## Be₂O₇Si₂Sr [Pmn2₁]
r2SCAN meta-GGA results
density: 3.56 g/cm³
energy above competing phases: -8 meV/atom
cohesive energy: 6.35 eV/atom

## Li3PO4 [Cmcm], no spin
r2SCAN+rVV10 results
density: 2.45 g/cm³
cohesive energy: 5.07 eV/atom
measured: Li3PO4 (phase not stated): density 2.46 g/cm³ (crystal or theoretical maximum density)

## CdCu₂Mg₂Te₄ [P3̄m1]
r2SCAN+rVV10 results
density: 6.16 g/cm³
energy above competing phases: 98 meV/atom
cohesive energy: 3.08 eV/atom

## BaCsO₂₀Rb₅Si₈ [Cm]
r2SCAN meta-GGA results
density: 3.51 g/cm³
energy above competing phases: 49 meV/atom
cohesive energy: 5.66 eV/atom